r2SCAN+rVV10 predicts that a Ru atom (in C5H5Ru; bonded to 5 C, and to 3 Ru of the surface) of the adsorbed product of the step RuCp2 → Ru(C5H5)* + C5H5* on adsorbate-free Ru(0001) (0.99 nm⁻² coverage) (remark: the product may have lower forms) has a Ru-C bond length (min) of 2.27 Å, a maximum Ru–C bond length of 2.29 Å, a shortest bond length Ru-Ru (to the surface) of 2.42 Å, a longest bond length Ru-Ru (to the surface) of 2.47 Å and a vertical distance above the highest heavy atom of the adsorbate-free surface of 1.8 Å.
r2SCAN+rVV10 gives a Ru atom (in C8H8O2Ru; bonded to 6 C, and to O of the surface) of the adsorbed product of the step Ru(chd)(CO)3 → Ru(chd)(CO)2* + CO (chd = 1,3-cyclohexadiene) on hydroxylated monoclinic HfO2(-111), with 2.3 terminal OH and 2.3 bridging OH per nm² (coverage 0.76 per nm²) (remark: the product may have lower forms) a Ru-C bond length (min) of 1.83 Å, a maximum Ru–C bond length of 2.25 Å, a Ru(adsorbate)-O(surface) bond distance of 2.23 Å and a vertical distance above the highest heavy atom of the adsorbate-free surface of 1.9 Å.
r2SCAN+rVV10 gives a Ru atom (bonded to 6 C, and to 3 W of the surface) of intact adsorbed Ru(EtCp)2 on adsorbate-free W(110) (0.88 nm⁻² coverage) (remark: partly dissociated, with a bond stretched by over 18%) a Ru-C bond length (min) of 2.17 Å, a maximum Ru–C bond length of 2.41 Å, a shortest Ru–W bond length to the surface of 2.50 Å, a Ru-W bond length to surface (max) of 2.87 Å and a vertical distance above the highest heavy atom of the adsorbate-free surface of 2.0 Å.
r2SCAN+rVV10 predicts that a Ru atom (in C8H8O2Ru; bonded to 6 C, and to N of the surface) of the adsorbed product of the step Ru(chd)(CO)3 → Ru(chd)(CO)2* + CO (chd = 1,3-cyclohexadiene) on (0001) surface of β-Si₃N₄ with NH₂ and NH coverages of 6.0 and 6.0 nm⁻² (0.67 nm⁻² coverage) (remark: the product may have lower forms) has a Ru-C bond length (min) of 1.87 Å, a maximum Ru–C bond length of 2.23 Å, a Ru(adsorbate)-N(surface) bond distance of 2.24 Å and a vertical distance above the highest heavy atom of the adsorbate-free surface of 2.2 Å.
r2SCAN+rVV10 gives a Ru atom (bonded to 7 C) of intact adsorbed tricarbonyl(1,3-cyclohexadiene)ruthenium on clean TiN(100) (0.86 nm⁻² coverage) a Ru-C bond length (min) of 1.87 Å, a maximum Ru–C bond length of 2.25 Å and a vertical distance above the highest heavy atom of the adsorbate-free surface of 3.3 Å.
r2SCAN+rVV10 predicts that a Ru atom (bonded to 10 C) of gaseous (2,4-dimethylpentadienyl)(ethylcyclopentadienyl)ruthenium (Ru(EtCp)(dmpd)) (one molecule in free space) has a Ru-C bond length (min) of 2.15 Å and a maximum Ru–C bond length of 2.23 Å.
r2SCAN+rVV10 gives a Ru atom (in a molecule with no bond to the surface; bonded to 10 C) of intact adsorbed Ru(EtCp)2 on clean NiAl(110) (1.08 nm⁻² coverage) a Ru-C bond length (min) of 2.17 Å, a maximum Ru–C bond length of 2.20 Å and a vertical distance above the highest heavy atom of the adsorbate-free surface of 4.3 Å.
r2SCAN+rVV10 predicts that a Ru atom (in C8H10O2Ru; bonded to 6 C, and to 3 Al of the surface) of the adsorbed product of the step Ru(dmbd)(CO)3 → Ru(dmbd)(CO)2* + CO* (dmbd = 2,3-dimethylbutadiene) on adsorbate-free Al(111) (0.91 nm⁻² coverage) (remark: the product may have lower forms) has a Ru-C bond length (min) of 1.89 Å, a maximum Ru–C bond length of 2.31 Å, a shortest Ru–Al bond length to the surface of 2.82 Å, a Ru-Al bond length to surface (max) of 2.88 Å and a vertical distance above the highest heavy atom of the adsorbate-free surface of 2.5 Å.
r2SCAN+rVV10 gives a Ru atom (in C5H5Ru; bonded to 5 C, and to 3 Rh of the surface) of the adsorbed product of the step RuCp2 → Ru(C5H5)* + C5H5* on bare Rh(111) (coverage 1.01 per nm²) (remark: the product may have lower forms) a Ru-C bond length (min) of 2.23 Å, a maximum Ru–C bond length of 2.24 Å, a shortest Ru–Rh bond length to the surface of 2.44 Å, a Ru-Rh bond length to surface (max) of 2.46 Å and a vertical distance above the highest heavy atom of the adsorbate-free surface of 1.8 Å.
r2SCAN+rVV10 predicts that a Ru atom (in C14H17Ru; bonded to 10 C) of the adsorbed product of the step Ru(EtCp)2 → C14H17Ru* + H* (Ru(EtCp)2 dissociates at a C-H bond of an ethyl's CH3) on adsorbate-free Ir(111) (0.98 nm⁻² coverage) (remark: the product may have lower forms) has a Ru-C bond length (min) of 2.16 Å, a maximum Ru–C bond length of 2.21 Å and a vertical distance above the highest heavy atom of the adsorbate-free surface of 4.4 Å.